Q: What does HSE06 give for FeSi2O6 (C2/c, monoclinic) (carriers: electrons) (remark: without spin-orbit coupling)?
A: The HSE06 conduction-band effective mass in the light-mass direction is 18.24 mₑ, the assured DOS mass m_d* for electrons from HSE06 is 12.87 mₑ, the HSE06 Fermi surface complexity factor for electrons is 0.8, the assured electron complexity factor (HSE06) is 0.8, the smallest HSE06 direct gap between the first and second conduction bands near the band edge is 0.00 eV and the minimum vertical separation between the two lowest conduction bands near the CBM (HSE06, up to 5 eV) is 0.00 eV.